Crystal & Symmetry & Case & lab value & Theory & Remark & Result \\
\hline
GeSi2N4 & Cc, no. 9 & antimony atom occupying a germanium lattice site (Sb_Ge), substituted fraction x = 1/4 & - & DFT-PBEsol & - & maximum local spin moment 0.181 Bohr magnetons \\
SbGaSe2Te & R3m, no. 160 & free-standing 2D crystal, 1-layer & - & DFT-PBE & doubtful & valence band maximum below the vacuum level 4.38 eV \\
Cs2H6SnO6 & R-3, no. 148 & - & - & DFT (LDA) & - & directionally averaged hole effective mass (harmonic mean) 2.918 m_0 \\
Ta2MoWS8 & - & free-standing 2D crystal & - & WC & doubtful: it includes the strain energy of another functional's geometry & formation energy from the elements -1.01 eV atom⁻¹ \\
rock salt NbC & Fm-3m, no. 225 & - & a = 4.47 Å (face centered cubic), density 7.82 g/cm³ (face-centred cubic) & DFT-PBEsol & - & a 4.448 Å; ρ_calc 7.919 g/cm^3; mean nearest-neighbor separation 2.224 Å; separation of the closest pair of atoms 2.224 Å \\
TiNiGe2 (100) & Pmn21, no. 31 & 7.7 Å slab & - & DFT (LDA) & - & electronic DOS in a window of about ±0.2 eV centered on the Fermi energy 0.623 states/eV per atom \\
ordered Ta0.25Nb0.75C (11-20) & R-3m, no. 166 & 7.9 Å slab & - & vdW-DF-cx & - & calculated electronic band gap 0.00 eV \\
KCl & - & film, in (110) orientation,, around 11 angstroms thick, outermost potassium swapped out for sodium & - & DFT-PBE & - & calculated electronic band gap 3.90 eV \\
Al2InP2As & Cm, no. 8 & - & - & MACE-MPA-0 (machine-learned potential) & - & formation energy from the elements -0.44 eV atom⁻¹ \\
La8SnPb5 & I-4, no. 82 & - & - & DFT-PBEsol & - & atomic volume 33.1 A^3/atom \\
InScO3 & R32, no. 155 & neutral scandium-site vacancy (V_Sc), 40-site supercell & - & DFT-PBE & - & calculated maximum gap around the Fermi energy 2.657 eV; calculated ε(lowest unoccupied) − ε(highest occupied) 0.000 eV \\
Rb3Cr2Cl9 & P63/mmc, no. 194 & tantalum atom occupying a chromium lattice site (Ta_Cr), substituted fraction x = 1/4 & - & DFT-PBEsol & doubtful: the moment doesn't fit the electron count, so bands are partly filled on this k-mesh & total magnetization of the cell 7.184 Bohr magnetons; maximum local spin moment 2.591 Bohr magnetons \\
ZnGeN2 (11-20) & R3m, no. 160 & 6.4 Å slab & - & DFT-PBE & - & surface energy per unit area 1.08 J m⁻² \\
Sr2ZrTiO6 & I4/m & (100) surface, 8.4 Å film & - & DFT-PBE & - & electron affinity 3.02 eV \\
rh-In2O3 (0001) & - & 7.3 Å slab & In2O3 (Ia-3): ionisation energy 8.15 eV & AM05 & - & valence band maximum below the vacuum level 6.73 eV \\
fluorite-type NbH2 & Fm-3m, no. 225 & fluorine atom occupying a hydrogen lattice site (F_H), substituted fraction x = 1/16 & - & LAK & doubtful: it includes the strain energy of another functional's geometry & energy of substitution -2.48 eV \\
Ti2Nb3CN4 & Immm & - & - & DFT-PBEsol & - & a 3.048 Å; length of lattice vector b 4.321 Å; lattice constant c 15.40 Å; ρ_calc 7.245 g/cm^3; mean nearest-neighbor separation 2.147 Å; separation of the closest pair of atoms 2.124 Å \\
Al5GaAs6 & P31m & - & - & HSE06@PBE & - & calculated minimum direct band gap 2.081 eV \\
rhombohedral ScF3 & R-3c, no. 167 & - & - & PET-MAD-S 1.6 (machine-learned potential) & - & max. Γ phonon freq. (computed cell) 631.4 cm⁻¹ \\
potarite (PdHg) & P4/mmm, no. 123 & gallium atom occupying a mercury lattice site (Ga_Hg), substituted fraction x = 1/16 & - & DFT-PBE & - & electronic DOS in a window of about ±0.4 eV centered on the Fermi energy 0.336 states/eV per atom \\
ScGaAl2Se6 & R3 & neutral Ga-on-Al antisite (site 1 of 2), 40-atom cell & - & DFT-HSE06 & - & calculated maximum gap around the Fermi energy 1.440 eV; calculated ε(lowest unoccupied) − ε(highest occupied) 1.440 eV \\
ordered PbS0.8Se0.2 (11-20) & R-3m, no. 166 & 8.4 Å slab & - & DFT-PBEsol & - & surface energy per unit area 0.36 J m⁻² \\
PdNi2 (11-20) & P-3m1, no. 164 & 6.5 Å slab & - & DFT-PBEsol & - & electronic DOS in a window of about ±0.2 eV centered on the Fermi energy 1.766 states/eV per atom; spin polarisation of the electronic states near the Fermi level -74.79 %; maximum local spin moment 0.863 Bohr magnetons \\
CuGaS2 & Pmn21, no. 31 & - & - & PW91 & - & electronic DOS in a window of about ±0.2 eV centered on the Fermi energy 0.024 states/eV per atom \\
TiAl3 & C2/m, no. 12 & neutral aluminum-site vacancy (V_Al) (next to 12 Al), Ti-rich limit, 24-atom supercell & - & DFT-PBEsol & - & energy of formation 0.75 eV \\
LaCuOSe & P4/nmm & P substituting for Se, 1 in 8 & - & PET-OMat-S (machine-learned potential) & - & energy of substitution 0.80 eV \\
ordered Si0.5Sn0.5 & P1, no. 1 & neutral tin-site vacancy (V_Sn) (site 3 of 4), Si-rich limit, 32-atom supercell & - & PET-MAD-S 1.6 (machine-learned potential) & - & energy of formation 1.37 eV \\
La2CCl & R-3m, no. 166 & neutral chlorine-site vacancy (V_Cl), 28-site supercell & - & LAK & - & electronic DOS in a window of about ±0.4 eV centered on the Fermi energy 0.443 states/eV per atom \\
Pb2Sn2S3Se & R3m, no. 160 & phosphorus atom occupying a sulfur lattice site (P_S) (next to 6 Sn), substituted fraction x = 1/12 & - & DFT-PBE & - & energy of substitution 1.17 eV \\
LuF3 (11-20) & P-3m1, no. 164 & 3.9 Å slab & - & HSE06@PBE & - & calculated electronic band gap 9.95 eV \\
fluorite-type PtGa2 & - & - & - & DFT-PBEsol & doubtful & electronic DOS in a window of about ±0.4 eV centered on the Fermi energy 0.356 states/eV per atom \\
CdHgPCl & R3m, no. 160 & - & - & PBE+D3(BJ) & - & K_0 30 GPa \\